crystal  case  theory  remark  result
(001)-(2×1) surface of Si, clean away from the reaction site  reaction SiCl2* → SiCl* + Cl* (decomposition of an adsorbed fragment; the group's Cl moves to a surface Si atom that is two bonds from its site) bridging the two atoms of one dimer (Si and Si), 2.36 nm² cell  r2SCAN+rVV10  this method missed its lab check on barriers; a state with two lone dangling bonds may have a lower, spin-polarized form  activation energy E_a 0.67 eV; reverse barrier 0.71 eV
Si0.5Ge0.5(100)-(2×1), with one Cl on each dimer atom  etch step (*Ge)2SiCl2 + HCl(g) → (*Ge)SiCl3 + *GeH (HCl breaking the Si-Ge back bond; once the site has reacted with 1 HCl), at the Si that starts bonded to Cl at 2.05, Cl at 2.07, Ge at 2.40 and Ge at 2.41 Å, whose 2.41 Å bond breaks, 1.22 nm² cell  RPBE//r2SCAN+rVV10  r2SCAN+rVV10 missed its lab check on barriers; includes the strain of a crowded layer; one random arrangement of the alloy  E_a (from the adsorbed state) 1.97 eV; ΔE‡ measured from the separated reactants 2.05 eV; overall activation energy (maximum energy increase from any state to any subsequent state) 2.05 eV
hydroxylated (101) surface of α-cristobalite SiO₂, 4.9 OH nm⁻², all single silanols  reaction O-Hf(C5H5)(NMe2)2* + NH3 → O-Hf(C5H5)(NH2)(NMe2)* + HNMe2 (co-reactant's ligand exchange; following O-H* + HfCp(NMe2)3 → O-Hf(C5H5)(NMe2)2* + HNMe2; the grafted Hf is bonded to one O of the surface), 1.63 nm² cell  r2SCAN+rVV10  this method missed its lab check on barriers; a higher saddle may lie on the way; a lower path may exist  E_a from the adsorbed state 1.15 eV; apparent barrier referenced to separated reactants 0.41 eV
bare Ru(0001) surface  reaction WCl5 → WCl4* + Cl* (dissociative adsorption), 1.01 nm² cell  r2SCAN+rVV10  this method missed its lab check on barriers  E_a from the adsorbed state 0.18 eV; apparent barrier referenced to separated reactants -5.16 eV
β-Si3N4(0001) with 6.0 Si-H and 6.0 NH per nm²  reaction BuSH → SBu* + H* (by S-H scission, opening one of the surface's Si-N bonds; BuSH = butanethiol), 1.50 nm² cell  ωB97M-V//r2SCAN+rVV10  r2SCAN+rVV10 missed its lab check on barriers; a lower path may exist  activation barrier relative to the adsorbed state 2.05 eV; transition-state energy referenced to the reactants at infinite separation 1.42 eV
Al(111) with a terrace Cl coverage of 0.9 nm⁻²  etch step *Al + *Cl → AlCl(g) (the Al is an adatom, and takes Cl from the terrace), 1.10 nm² cell  r2SCAN+rVV10  not checked against measurements; the saddle may be that of another motion  energy barrier 0.06 eV; E_a,rev (from the adsorbed products) 0.12 eV; max_(i<j) (E_j − E_i) along the reaction path, including desorption 1.28 eV
Ge(100)-(2×1) with 0.5 ML OH and 0.5 ML H, one of each per dimer, every OH on the same side of the dimer row  reaction O-H* + AlCl3 → O-AlCl2* + HCl (first ligand exchange), 1.28 nm² cell  ωB97M-V//r2SCAN+rVV10 with a CCSD(T) cluster correction  r2SCAN+rVV10 missed its lab check on barriers  E_a from the adsorbed state 0.99 eV; apparent barrier referenced to separated reactants -1.36 eV; barrier for the back reaction out of an intermediate 0.19 eV; ΔE‡_overall, largest rise from any state to a subsequent one, desorption step included 1.03 eV